First-principles data

According to HISS, zinc aluminum telluride (ZnAl2Te4) in P-42m, tetragonal has a calculated widest DOS gap near the Fermi level EF of 2.565 eV and a calculated HOMO-LUMO gap of 2.565 eV.
At the SevenNet-l3i5 (machine-learned potential) level, Sc2S in P4/nmm, tetragonal shows a heat of formation of -1.23 eV per atom.
According to HSE06, the (11-20) surface of V2AlN in R-3m (8.6 Å film) has a mean density of states in a window of roughly ±0.2 eV centred on EF of 0.494 states/eV per atom.
At the GGA-PBEsol level, the neutral zinc vacancy (VZn) in Ba4Rh2AuZn in P-6m2, hexagonal (32 atoms/cell) shows a mean density of states in a window of roughly ±0.4 eV centred on EF of 0.765 states/eV per atom.
According to TASK, Ca3VN3 in Cmcm has a calculated electronic band gap of 1.51 eV.
At the r2SCAN-L level, the (0001) facet of Pd3Zn2Al2 in R-3m, rhombohedral (20.4 Å thick film) (remark: doubtful: it includes the strain energy of another functional's geometry) shows a surface energy γ of 1.13 J/m2.
At the optB88-vdW level, Pt2PdGe in Fmmm, orthorhombic shows a mean density of states in a window of roughly ±0.4 eV centred on EF of 0.366 states/eV per atom.
At the HSE06 level, SrCu4Ga4 in I4/m, tetragonal shows a mean density of states in a window of roughly ±0.2 eV centred on EF of 0.149 states/eV per atom.
At the r²SCAN level, Sc5SnTe5 in C2/m, monoclinic shows a mean density of states in a window of roughly ±0.4 eV centred on EF of 0.305 states/eV per atom.
At the r²SCAN level, a neutral Ir vacancy in SrIr2B2 in Fddd (30-atom cell) shows a mean density of states in a window of roughly ±0.4 eV centred on EF of 0.226 states/eV per atom.
According to PET-MAD-S 1.6 (machine-learned potential), a neutral platinum-on-tin antisite defect (PtSn) (9-fold site) in BaPtSn3 in I4mm, tetragonal (supercell size: 25 atoms, reference: pure elements) has an E_f of -0.10 eV.
At the MACE-MPA-0 (machine-learned potential) level, Ba3Mg6Pt3Ag2Au in Fmm2, orthorhombic shows a cell volume per atom of 24.9 A^3/atom.